ScCo6Ge6 [P-62m]; DFT (r2SCAN); modulus of hydrostatic compression: 163 GPa
orthorhombic RhPdPt [Pmmn]; DFT (r2SCAN); Bader partial charge averaged over Rh sites: 0.16 e; Bader partial charge averaged over Pd sites: 0.05 e; Bader partial charge averaged over Pt sites: -0.21 e
tetragonal Ba2Au3Zn4Al [P-4m2]; DFT (r2SCAN); interband imaginary permittivity ε″ at 3 eV: 6.8; interband imaginary permittivity ε″ at 5 eV: 6.2
hexagonal MgCo6SbAs3 [P-6m2]; DFT (r2SCAN); D(E_F): 0.39 per eV per atom